| Compound | Space group | Method | Formation energy [eV per atom] |
|---|---|---|---|
| Ho3Pt2 | P4/mbm | r2SCAN meta-GGA | -1.19 |
| spinel MgGa2O4 | Fd-3m, No. 227 | HSE06 hybrid DFT | -2.23 |